When Cd2TiO4 in Fd-3m is calculated with derived from the RPA on formation and cohesion (on r2SCAN's orbitals), the random-phase approximation (RPA) formation energy E_f normalized per O atom is -3.61 eV. When CaHfGeO5 in C2/c is calculated with derived from the RPA on formation and cohesion (on r2SCAN's orbitals), the random-phase approximation (RPA) formation energy E_f normalized per O atom is -4.86 eV. We ran derived from the RPA on formation and cohesion (on r2SCAN's orbitals) on HfGeO4 in #88 and found that its random-phase approximation (RPA) formation energy E_f normalized per O atom is -4.29 eV. We ran derived from the RPA on formation and cohesion (on r2SCAN's orbitals) on Y2O3 in #167 and found that its random-phase approximation (RPA) formation energy E_f normalized per O atom is -6.44 eV. We ran derived from the RPA on formation and cohesion (on r2SCAN's orbitals) on La2Pt2O7 in #227 and found that its random-phase approximation (RPA) formation energy E_f normalized per O atom is -3.21 eV. When CaLaMgTaO6 in #7 is calculated with derived from the RPA on formation and cohesion (on r2SCAN's orbitals), the random-phase approximation (RPA) formation energy E_f normalized per O atom is -5.63 eV. We ran derived from the RPA on formation and cohesion (on r2SCAN's orbitals) on rock salt SrO and found that its random-phase approximation (RPA) formation energy E_f normalized per O atom is -6.07 eV. When CuCdVO4 in #63 is calculated with derived from the RPA on formation and cohesion (on r2SCAN's orbitals), the random-phase approximation (RPA) formation energy E_f normalized per O atom is -2.97 eV. When La3AlO6 in #36 is calculated with derived from the RPA on formation and cohesion (on r2SCAN's orbitals), the random-phase approximation (RPA) formation energy E_f normalized per O atom is -5.97 eV. When corundum-type Mg4Ta2O9 is calculated with derived from the RPA on formation and cohesion (on r2SCAN's orbitals), the random-phase approximation (RPA) formation energy E_f normalized per O atom is -5.18 eV. When monoclinic double perovskite Sr2CaMoO6 is calculated with derived from the RPA on formation and cohesion (on r2SCAN's orbitals), the random-phase approximation (RPA) formation energy E_f normalized per O atom is -4.79 eV. We ran derived from the RPA on formation and cohesion (on r2SCAN's orbitals) on scheelite-type SrMoO4 in #88 and found that its random-phase approximation (RPA) formation energy E_f normalized per O atom is -3.98 eV.